DFT results

At the harmonic transition-state theory on optB88-vdW//rev-vdW-DF2 level, SiI2CH3* dissociation into CH3* and SiI2* on Mo(110) (remark: the same calculation in rev-vdW-DF2 missed its lab check on barriers; a reactant or product has no intact minimum; further bonds break past the saddle) shows a log10 k_fwd (s⁻¹) at 200 °C of 1.9, a log10 k_fwd (s⁻¹) at 300 °C of 3.7 and a log10 k_fwd (s⁻¹) at 400 °C of 5.0.

According to harmonic transition-state theory on optB88-vdW//rev-vdW-DF2, Al(CH3)F(ads) → Al(CH3)(ads) + F(ads) on NiAl(110) with mixed Al/Ni termination (remark: the same calculation in rev-vdW-DF2 missed its lab check on barriers) has a log10 k_fwd (s⁻¹) at 200 °C of 5.6, a log10 k_fwd (s⁻¹) at 300 °C of 7.1, a log10 k_fwd (s⁻¹) at 400 °C of 8.0 and a log10 of the reverse rate coefficient in s⁻¹ per surface site at 300 °C, for unit coverages of the reacting species of 13.1.

According to harmonic transition-state theory on RPBE//rev-vdW-DF2, the reaction Ru(Me-amd)2(CO)* → Ru(Me-amd)2* + CO* on Ru(0001) (Me-amd: N,N'-dimethylacetamidinate) (remark: an earlier saddle may be higher) has a log10 k_fwd (s⁻¹) at 200 °C of 13.0, a log10 k_fwd (s⁻¹) at 300 °C of 13.1, a log10 k_fwd (s⁻¹) at 400 °C of 13.1 and a log10 of the reverse rate coefficient in s⁻¹ per surface site at 300 °C, for unit coverages of the reacting species of 9.6.

At the harmonic transition-state theory on rev-vdW-DF2 level, the reaction Ir(MeCp)(chd)* + H* → Ir(chd)* + MeCpH* on Ir(211) (MeCpH: 1-methylcyclopentadiene, chd: 1,3-cyclohexadiene) (remark: this method missed its lab check on barriers; the saddle is only one stage's, and another may be higher; DFT didn't follow the whole path) shows a lg(kf/s⁻¹) at 200 °C, site-normalised, unit coverages of -11.1, a lg(kf/s⁻¹) at 300 °C, site-normalised, unit coverages of -6.9, a lg(kf/s⁻¹) at 400 °C, site-normalised, unit coverages of -4.0 and a log10 of the reverse rate coefficient in s⁻¹ per surface site at 300 °C, for unit coverages of the reacting species of -15.2.

At the harmonic transition-state theory on rev-vdW-DF2 level, the reaction Al(C2H5)2Cl* → Al(C2H5)Cl* + C2H5* on Al-terminated θ-CuAl2(001) (remark: this method missed its lab check on barriers) shows a log10 k_fwd (s⁻¹) at 200 °C of 8.0, a log10 k_fwd (s⁻¹) at 300 °C of 8.6, a log10 k_fwd (s⁻¹) at 400 °C of 9.1, a log10 of the reverse rate coefficient in s⁻¹ per surface site at 300 °C, for unit coverages of the reacting species of 7.9 and a log10 of the reactive uptake coefficient per gas-surface collision at T = 300 °C of 0.0.

At the harmonic transition-state theory on RPBE//rev-vdW-DF2 level, CH2C(O)CHCHCHCH(ads) → CH2C(O)CHCCHCH(ads) + H(ads) on the Rh(111) surface shows a log10 k_fwd (s⁻¹) at 200 °C of 8.3, a log10 k_fwd (s⁻¹) at 300 °C of 9.2, a log10 k_fwd (s⁻¹) at 400 °C of 9.8 and a log10 of the reverse rate coefficient in s⁻¹ per surface site at 300 °C, for unit coverages of the reacting species of 8.1.

At the harmonic transition-state theory on rev-vdW-DF2 level, the reaction Ru(chd)(CO)2* → Ru(chd)(CO)* + CO* on Ru/Si-terminated CsCl-type RuSi(110) (chd: 1,3-cyclohexadiene) (remark: this method missed its lab check on barriers) shows a log10 k_fwd (s⁻¹) at 200 °C of 10.6, a log10 k_fwd (s⁻¹) at 300 °C of 10.9, a log10 k_fwd (s⁻¹) at 400 °C of 11.1 and a log10 of the reverse rate coefficient in s⁻¹ per surface site at 300 °C, for unit coverages of the reacting species of 7.3.

According to harmonic transition-state theory on RPBE//rev-vdW-DF2, the elementary step SiCl3CH3* → SiCl2CH3* + Cl* on Si-terminated MoSi2(10-11) (hexagonal phase) (remark: the reactant is unbound in this method, so this means little) has a log10 k_fwd (s⁻¹) at 200 °C of -0.2, a log10 k_fwd (s⁻¹) at 300 °C of 1.9 and a log10 k_fwd (s⁻¹) at 400 °C of 3.4.

According to harmonic transition-state theory on RPBE//rev-vdW-DF2, the reaction CH2NH2* → CH2NH* + H* on Si-terminated C54-TiSi2(111) has a log10 k_fwd (s⁻¹) at 200 °C of 2.6, a log10 k_fwd (s⁻¹) at 300 °C of 4.3, a log10 k_fwd (s⁻¹) at 400 °C of 5.5 and a log10 of the reverse rate coefficient in s⁻¹ per surface site at 300 °C, for unit coverages of the reacting species of 3.1.